[rev-vdW-DF2] HI(ads) on (Co,Si)-terminated CoSi(100) with I preadsorbed at 6.0 nm⁻², 1.17 nm² cell (remark: this method missed its lab check on clean surfaces; it binds differently on the clean surface): change in adsorption energy relative to the clean surface (positive = weaker binding) = 0.46 eV
[optB88-vdW//rev-vdW-DF2] SiH3Cl on the CH3-modified NbSi2(10-12) slab (silicon termination, initial CH3 surface density 7.8 per nm²), 1.53 nm² cell (remark: the same calculation in rev-vdW-DF2 missed its lab check on clean surfaces; the surface itself rearranges; the layer rearranges into a higher form than its reference, and a lower one may exist; an adsorbed state may be short-lived; may include a further rebuilding of the surface): change in adsorption energy relative to the clean surface (positive = weaker binding) = 0.69 eV
[rev-vdW-DF2] SiH3N(CH3)2 on the CH3-modified TaSi2(10-12) slab (silicon termination, initial CH3 surface density 7.9 per nm²), 1.53 nm² cell (remark: this method missed its lab check on clean surfaces; the surface itself rearranges; an adsorbed state may be short-lived; it may split as it lands; the layer has a lower arrangement that the search missed; it binds differently on the clean surface): change in adsorption energy relative to the clean surface (positive = weaker binding) = 1.18 eV
[optB88-vdW//rev-vdW-DF2] SiH3 adsorbed on Si-terminated MnP-type RhSi(011) (axes b < a < c) precovered with 12.6 Si per nm², 1.58 nm² cell (remark: the same calculation in rev-vdW-DF2 missed its lab check on clean surfaces; an adsorbed state may be short-lived; the search may have missed a lower arrangement of the layer): change in adsorption energy relative to the clean surface (positive = weaker binding) = 0.35 eV
[rev-vdW-DF2] Ni(CO)4 adsorbed on Ni-terminated δ-Ni2Si(100) (axes b < a < c) precovered with 5.7 CH3 per nm², 1.05 nm² cell (remark: this method missed its lab check on clean surfaces; the layer rearranges into a higher form than its reference, and a lower one may exist; it may split as it lands; an adsorbed state may be short-lived): change in adsorption energy relative to the clean surface (positive = weaker binding) = 0.67 eV
[optB88-vdW//rev-vdW-DF2] (CH3)3CNH2 adsorbed on (110)-oriented molybdenum after prior adsorption of 2.3 C₅H₅ groups per nm², 1.75 nm² cell (remark: the same calculation in rev-vdW-DF2 missed its lab check on clean surfaces; the clean surface's cell may differ in width): change in adsorption energy relative to the clean surface (positive = weaker binding) = 0.24 eV
[RPBE//rev-vdW-DF2] Sc(Me-amd)Cp2 adsorbed on Al/Sc-terminated Al3Sc(111) precovered with 10.3 Sc per nm², 2.03 nm² cell, Me-amd: N,N'-dimethylacetamidinate (remark: the same calculation in rev-vdW-DF2 missed its lab check on clean surfaces; the program warned about an electronic state; an adsorbate's ring lies on the surface, and has nearly left its metal; an adsorbed state may be short-lived; it may split as it lands; it binds differently on the clean surface): change in adsorption energy relative to the clean surface (positive = weaker binding) = -1.42 eV
[RPBE//rev-vdW-DF2] SiH3N(CH3)2 on Si-terminated tetragonal MoSi2(112) with 2.4 (CH3)3CN nm⁻² preadsorbed, 1.65 nm² cell (remark: the same calculation in rev-vdW-DF2 missed its lab check on clean surfaces; the clean surface's cell may differ in width; it binds differently on the clean surface): change in adsorption energy relative to the clean surface (positive = weaker binding) = 0.46 eV
[RPBE//rev-vdW-DF2] CH3CHOH adsorbed on Ru(0001) precovered with 1.3 dmpd per nm², 1.59 nm² cell, dmpd: 2,4-dimethylpentadienyl (remark: the same calculation in rev-vdW-DF2 missed its lab check on clean surfaces; the clean surface's cell may differ in width): change in adsorption energy relative to the clean surface (positive = weaker binding) = 0.19 eV
[r2SCAN+rVV10//rev-vdW-DF2] AlH(CH3) adsorbed on Al-terminated RuAl(100) precovered with 2.5 Me-amd per nm², 1.61 nm² cell, Me-amd: N,N'-dimethylacetamidinate (remark: the same calculation in rev-vdW-DF2 missed its lab check on clean surfaces; the clean surface's cell may differ in width): change in adsorption energy relative to the clean surface (positive = weaker binding) = -0.24 eV
[optB88-vdW//rev-vdW-DF2] AlH3(N(CH3)3) adsorbed on Al-terminated θ-CuAl2(001) precovered with 3.3 (Cp) per nm², 1.83 nm² cell (remark: the same calculation in rev-vdW-DF2 missed its lab check on clean surfaces; the surface itself rearranges; an adsorbed state may be short-lived; the search may have missed a lower arrangement of the layer; the clean surface's cell may differ in width): change in adsorption energy relative to the clean surface (positive = weaker binding) = 0.63 eV
[r2SCAN+rVV10//rev-vdW-DF2] RhH(CO)4 on Rh(111) with 7.9 preadsorbed O atoms per nm², 1.01 nm² cell (remark: the same calculation in rev-vdW-DF2 missed its lab check on clean surfaces; a ligand is bound by another atom than usual; the layer rearranges into a higher form than its reference, and a lower one may exist; an adsorbed state may be short-lived; it may split as it lands; a bond is so stretched that an adsorbate may be little more than its pieces; the search may have missed a lower arrangement of the layer; the slab's lower magnetic state isn't used; it binds differently on the clean surface): change in adsorption energy relative to the clean surface (positive = weaker binding) = 1.98 eV
[rev-vdW-DF2] AlH(CH3) adsorbate on the IrAl(110) slab with mixed Al–Ir termination and a pre-existing adlayer of 7.8 CH3 units per nm², 1.02 nm² cell (remark: this method missed its lab check on clean surfaces; the surface itself rearranges; the layer rearranges into a higher form than its reference, and a lower one may exist; a bond is so stretched that an adsorbate may be little more than its pieces): change in adsorption energy relative to the clean surface (positive = weaker binding) = 1.93 eV
[rev-vdW-DF2] adsorbed SiH2CH3 on tetragonal WSi2(112) (Si termination, 12.9 O/nm² preadsorbed), 1.24 nm² cell (remark: this method missed its lab check on clean surfaces; the surface itself rearranges; an adsorbed state may be short-lived; may include a further rebuilding of the surface): change in adsorption energy relative to the clean surface (positive = weaker binding) = 0.61 eV
[RPBE//rev-vdW-DF2] Al(C2H5)3(ads) on (Al,Rh)-terminated RhAl(110) with F preadsorbed at 9.9 nm⁻², 1.01 nm² cell (remark: the same calculation in rev-vdW-DF2 missed its lab check on clean surfaces; the surface itself rearranges; the layer rearranges into a lower form than its reference; it may split as it lands; the layer has a lower arrangement that the search missed; the search may have missed a lower arrangement of the layer; may include a further rebuilding of the surface; it binds differently on the clean surface): change in adsorption energy relative to the clean surface (positive = weaker binding) = -0.23 eV
[rev-vdW-DF2] Ti(N(CH3)2)3Cp adsorbed on Si-terminated C54-TiSi2(111) precovered with 13.2 H per nm², 1.82 nm² cell (remark: this method missed its lab check on clean surfaces; the search may have missed a lower arrangement of the layer; may include a further rebuilding of the surface; it binds differently on the clean surface): change in adsorption energy relative to the clean surface (positive = weaker binding) = 0.51 eV
[r2SCAN+rVV10//rev-vdW-DF2] Ir(MeCp)(chd) adsorbed on Ir(211) precovered with 7.7 O per nm², 1.82 nm² cell, chd: 1,3-cyclohexadiene (remark: the same calculation in rev-vdW-DF2 missed its lab check on clean surfaces; an adsorbate's ring lies on the surface, and has nearly left its metal; an adsorbed state may be short-lived; it binds differently on the clean surface): change in adsorption energy relative to the clean surface (positive = weaker binding) = 2.57 eV
[RPBE//rev-vdW-DF2] CH3C(C)NC adsorbed on Al/Co-terminated CoAl(110) precovered with 2.2 I per nm², 0.91 nm² cell (remark: the same calculation in rev-vdW-DF2 missed its lab check on clean surfaces; the program warned about an electronic state): change in adsorption energy relative to the clean surface (positive = weaker binding) = 0.03 eV
[RPBE//rev-vdW-DF2] CH2CCC adsorbed on the (111) face of NiSi terminated by both nickel and silicon and already bearing 13.0 silicon adatoms per square nanometer, 1.16 nm² cell (remark: the same calculation in rev-vdW-DF2 missed its lab check on clean surfaces; the surface itself rearranges; the clean surface was searched harder than the layer): change in adsorption energy relative to the clean surface (positive = weaker binding) = 1.06 eV
[optB88-vdW//rev-vdW-DF2] SiH2I2 adsorbate on CoSi2(111) (Si termination) precovered with diisopropylacetamidinate at 1.3 nm⁻², 1.49 nm² cell, iPr-amd: N,N'-diisopropylacetamidinate (remark: the same calculation in rev-vdW-DF2 missed its lab check on clean surfaces; the clean surface's cell may differ in width): change in adsorption energy relative to the clean surface (positive = weaker binding) = -0.06 eV
[rev-vdW-DF2] Ni(iPr-amd)2 adsorbed on Al/Ni-terminated NiAl(110) precovered with 21.9 Ni per nm², 1.64 nm² cell, iPr-amd: N,N'-diisopropylacetamidinate (remark: this method missed its lab check on clean surfaces; it binds differently on the clean surface): change in adsorption energy relative to the clean surface (positive = weaker binding) = -2.50 eV
[RPBE//rev-vdW-DF2] Si3H8 adsorbate on RuSi(110) in the CsCl structure, terminated by both Ru and Si, carrying 7.2 preadsorbed Cl per nm², 0.97 nm² cell (remark: the same calculation in rev-vdW-DF2 missed its lab check on clean surfaces; the surface itself rearranges; the layer rearranges into a higher form than its reference, and a lower one may exist; it may split as it lands; an adsorbate has partly split; the clean surface was searched harder than the layer): change in adsorption energy relative to the clean surface (positive = weaker binding) = 1.95 eV
[RPBE//rev-vdW-DF2] SiH3SiH2 adsorbed on Si-terminated IrSi(011) (axes b < a < c) precovered with 7.6 Si per nm², 1.57 nm² cell (remark: the same calculation in rev-vdW-DF2 missed its lab check on clean surfaces; an adsorbate has partly split): change in adsorption energy relative to the clean surface (positive = weaker binding) = 0.97 eV